- shorted MIM capacitor with a wurtzite Al$_{0.67}$Sc$_{0.33}$N(0001) dielectric and Ni(111) electrodes, N = 8 cation planes, ordered zigzag-chain alloy, fcc Ni electrodes strained to the film, atomically sharp single-domain model, at the interface P is directed toward: r2SCAN+rVV10 (remark: not checked against measurements) interfacial Sc–Ni contact density (Sc in the film, Ni in the electrode) 16.9 per nm², shortest contact distance between film Sc and electrode Ni atoms 2.56 Å, average Sc(film)–Ni(electrode) contact distance 3.04 Å